Calculated properties

Q: What does r2SCAN+D3(BJ) give for TiPt2Se5Te in Cm (under an applied pressure of 6 GPa)?
A: The density of states within about 0.2 eV of the Fermi energy is 0.158 states/eV per atom.